First-principles data

When Re2RuOs (P-6m2, #187) is calculated with DFT-r2SCAN, the bulk elastic modulus is 390 GPa.
We ran DFT-r2SCAN on Bi2SnS4 (Pnma, #62) and found that its bulk elastic modulus is 21 GPa.
When CdTe3 (C2/c, #15) is calculated with r²SCAN+rVV10, the bulk elastic modulus is 26 GPa.
When Lu2AsTe (R-3m, #166) is calculated with r²SCAN+rVV10, the bulk elastic modulus is 80 GPa.